Computed values

| Formula | Symmetry | Functional | Magnetocrystalline anisotropy field from self-consistent r2SCAN calculations [T] | κ (magnetic hardness, r2SCAN, self-consistent) | Theoretical maximum BH product from self-consistent r2SCAN calculations [kJ/m³] | r²SCAN-calculated μ_0M_s [T] |
|---|---|---|---|---|---|---|
| VCr$_{2}$MnTe$_{6}$ | R$\bar{3}$, No. 148 | r²SCAN | 16.9 | 3.94 | 59 | 0.54 |
| V$_{3}$TaMn$_{2}$Sb$_{2}$Te$_{4}$ | P$\bar{3}$m1, No. 164 | r²SCAN | -19.3 | 0.00 | 0 | 0.25 |